Ti4CuAl3 (space group P3m1) was studied in r²SCAN+SOC, where its mean atomic volume equals 16.1 Å³/atom.
rhombohedral Al4C3 (under +3.6% shear between [0001] and [11-20]) was studied in DFT (LDA), where its calculated smallest valence-to-conduction band gap at the same k-point equals 2.043 eV.
Within MEAM (force field), D022 Ni3V (space group I4/mmm, no. 139) (under +1.12% shear between [100] and [001]) is found to have a lowest optical-branch frequency at the BZ center (negative for an imaginary mode) of 129.4 cm-1.
Within PBE0@PBE, SiSn (space group P63mc) (at 2 GPa) is found to have a calculated band gap of 1.45 eV.
Ga2InZn3Pd3Rh3 (space group Cmm2, no. 35) was studied in r²SCAN+SOC, where its E_f equals -0.58 eV per atom.
Nb3Ta4 (space group P6/mmm, no. 191) was studied in DFT-r2SCAN (remark: without LO-TO splitting), where its maximum zone-center phonon frequency (no LO-TO splitting) equals 323 cm-1.
Within PBEsol+SOC, Pd2Ti3 (space group I4/mmm, no. 139) is found to have an electronic DOS in a window of about ±0.2 eV centered on the Fermi energy of 1.194 states/eV per atom.
W2CuPt (space group P4/mmm) was studied in DFT (LDA), where its mean atomic volume equals 14.1 Å³/atom.
Au2POF5 (space group Imm2, no. 44) (lattice fixed to that of Ag2POF5) was studied in SevenNet-0 (machine-learned potential), where its lowest optical-branch frequency at the BZ center (negative for an imaginary mode) equals -111.8 cm-1.
Within WC, KF2 (space group R-3m) is found to have a calculated band gap of 1.61 eV.
Within r²SCAN+D3(BJ)-ATM, RbMgInBr6 (space group P312) (on the lattice of RbCdInBr6) (remark: without LO-TO splitting) is found to have a maximum zone-center phonon frequency (no LO-TO splitting) of 242 cm-1.
Within r²SCAN+D3(BJ)-ATM, pyrochlore Cd2Sb2O7 (remark: without LO-TO splitting) is found to have a maximum zone-center phonon frequency (no LO-TO splitting) of 838 cm-1.